We ran r2SCAN on Sr₂PbTiO₆ in P2₁/c and found that its conduction-band density of states effective mass is 0.57 m0, its hole DOS mass is 8.76 m0, its minimum interband spacing to the next-higher band over near-edge electron states is 0.00 eV, its smallest principal value of the conduction-band effective mass tensor is 0.46 m0, its heaviest principal electron mass is 0.53 m0 and its energy separation between the CBM and the opposite-spin conduction band edge is 0.00 eV. We ran HSE06 on Cr(SO₄)F in C2/c and found that its cell volume per atom is 11.7 Å³/atom. When Zr₃C₂Br₂ in P-3m1 is calculated with r2SCAN, the formation energy is -1.31 eV per atom. We ran r2SCAN+rVV10 on Ba₅SrTe₂O₁₂ in P-1 and found that its incompressibility is 107 GPa. We ran r2SCAN on BaPdF6 in R-3m and found that its incompressibility is 57 GPa. We ran r2SCAN on MgCoIrS4 in Imma and found that its formation energy is -0.79 eV per atom. We ran r2SCAN on Ca₄Tm₉O₈H₄F₁₅ in P6₃mc and found that its cell volume per atom is 12.3 Å³/atom. When MgZr₃N₄ in Pm-3m is calculated with r2SCAN, the formation energy is -1.81 eV per atom.